Crystal	Symmetry	Case	Theory	Remark	Result
ScSb₁₅Br₄₈	Cm, #8	-	HSE06+D3	-	net magnetic moment μ 0.00 Bohr magnetons per atom
GeRu3O8	Immm	-	DFT (r2SCAN)	-	elongation ratio of the Wulff shape 1.01; particle flatness (Wulff model) 1.433; dominant facet family's share of the equilibrium crystal shape (ECS) area 29 %; average surface energy γ_avg of the Wulff particle 1.44 J m⁻²; formation energy E_f of 5 nm NPs -1.199 eV atom⁻¹; equilibrium morphology sphericity 0.91
TiPtSi	Pnma, #62	(100) surface	DFT (r2SCAN)	-	surface energy 2.42 J m⁻²
HfGeO4	I41/a	-	G0W0@r²SCAN	-	calculated G₀W₀ quasiparticle band gap 6.91 eV
Ga2GeO4(OH)2	Pna21	-	DFT (r2SCAN)	-	formation energy from the elements -1.73 eV atom⁻¹
Fe₂BeSi	I4/mmm, #139	-	DFT (r2SCAN)	-	largest atom-resolved magnetic moment 1.57 μ_B; μ0M 0.00 T; absolute spin polarisation at the Fermi level 0.00 %; energy of the lowest non-ferromagnetic order relative to the ferromagnetic state -35 meV per magnetic atom
SrAl₂Te₄	I422, #97	-	derived from a search for surface states (r²SCAN+rVV10)	-	bulk bandgap retention at the surface with a semilocal functional 100 %
Mn₄Co₃	R-3, #148	(11-20) surface	DFT (r2SCAN)	on (11−20), with the saddle 0.36 eV below the gas	H₂O dissociation barrier starting from the gas-phase molecule at the r2SCAN level 0.00 eV
SrMn2F6	Pnma	-	r²SCAN+U+rVV10	-	calculated direct band gap 4.05 eV; calculated Eg (with SOC) 4.00 eV
MgIn₂GeN₄	Pmn2₁, #31	elements: metals	DFT (r2SCAN)	-	energy cost of the most favourable interchange of two atoms of different species 0.28 eV
Nb₅Pt₃	Cmmm, #65	-	DFT (r2SCAN)	-	shear modulus G 66 GPa; Young's modulus E 181 GPa
ScV₂O₆	P2₁/m, #11	(101) surface, on: cation	r²SCAN+U	-	adsorption energy E_ads of CO on a surface metal or metalloid cation -0.61 eV
ZrSnNb₂(PO₄)₆	R3, #146	-	r²SCANh	-	net magnetic moment μ 0.00 Bohr magnetons per atom
EuAl₂Se₄	Cccm, #66	-	DFT (r2SCAN)	the magnetic order is undecided	largest atom-resolved magnetic moment 6.93 μ_B; μ0M 0.44 T; energy of the lowest non-ferromagnetic order relative to the ferromagnetic state 0.0 meV per magnetic atom
Ti₄WIr₃	I4/mmm, #139	-	DFT (r2SCAN)	−2.39 eV on another face	meta-GGA (r2SCAN) adsorption energy for *F -1.396 eV
Zr₄MnCu	P4/mcc, #124	-	DFT (r2SCAN)	-	shear modulus G 11 GPa; Young's modulus E 31 GPa
Bi₄Sb₂S₉	C2/c, #15	-	r²SCAN+rVV10	-	formation energy from the elements -0.33 eV atom⁻¹
In₄As₃Te	I-42m, #121	-	r²SCAN+rVV10	-	bulk modulus K 46 GPa
Mo2Si	I4/mcm	-	revTPSS	-	ρ 8.53 g/cm3; density of states at the Fermi energy 0.77 per eV per atom
chalcopyrite ZnSiP2	I-42d	(110) surface	r²SCAN+rVV10	-	ionization potential 5.80 eV
Ga₃AsTeSe₂	Cm, #8	(001) surface	r²SCAN+rVV10	-	surface energy 0.59 J m⁻²
InAl₂N₃	Cmc2₁, #36	(110) surface	DFT (LDA)	-	surface energy 2.15 J m⁻²
GeSiS₃	P2₁/c, #14	-	r²SCAN+rVV10	-	cell volume per atom 23.2 Å^3/atom
TaFeB	Pnma	-	DFT (r2SCAN)	-	calculated band gap Eg 0.00 eV